DFT results

low-density amorphous structure of InGaZnO₄ at 5.24 grams per cubic centimetre, 13 O atoms (those within 4 Å of the defect) at interstitial H (charge -1; as H on metal; nearest metals Ga at 1.6 Å, In at 2.7 Å, Ga at 2.7 Å, Ga at 2.9 Å and Zn at 2.9 Å); r2SCAN meta-GGA (remark: not checked against measurements; a learned potential made the glass; usually not the lowest form at this charge; without the cell's charged background, about 0.2 eV higher per unit of positive charge); average O 1s XPS binding-energy shift (initial-state approximation, referenced to the same atoms without the defect) -0.19 eV